Q: What does r²SCAN+rVV10 give for the ligand transfer Cl* + Si(CH3)3(NMe2) → NMe2* + SiCl(CH3)3, which hands NMe2 to a top Hf atom (originally bonded to 4 O and 3 Cl) on chlorinated monoclinic HfO2(-111) surface at a Cl coverage of 9.2 nm⁻² (1.31 nm² cell) (remark: a far lower form of the product probably exists; includes the strain of a crowded layer; the product has a lower form)?
A: The d(N–Hf) of the new bond in the product is 2.00 Å.